## rhombohedral Li4Y3ScS8 in R-3m, rhombohedral
r2SCAN results
electron band mass: 0.66 m0

## monoclinic C11H9ClCuN9 in P2_1/m, monoclinic
r2SCAN+rVV10 results
electron band mass: 6.00 m0

## monoclinic Cs2LiNp2S6 in C2/m, monoclinic
r2SCAN+rVV10 results
electron band mass: 3.00 m0

## monoclinic Na3OsO4(OH)2 in P2_1/m, monoclinic
r2SCAN results
electron band mass: 12.00 m0

## RbNpSbO6 in Imma
r2SCAN results
electron band mass: 1.00 m0

## SmUO4 in R-3m
r2SCAN+U results
electron band mass: 14.00 m0

## monoclinic Ba6ZnRu2O12 in C2/m, monoclinic
r2SCAN results
electron band mass: 13.00 m0

## rhombohedral MgIn2HfO6 in R3, rhombohedral
r2SCAN results
electron band mass: 0.35 m0

## triclinic CaHgP2O7 in P-1, triclinic
r2SCAN results
electron band mass: 0.65 m0

## KReF6 in R-3m
r2SCAN results
electron band mass: 7.60 m0

## monoclinic LiVO2Cl2 in P2_1, monoclinic
r2SCAN results
electron band mass: 2.80 m0

## β-lithium vanadyl arsenate
r2SCAN+U results
electron band mass: 2.40 m0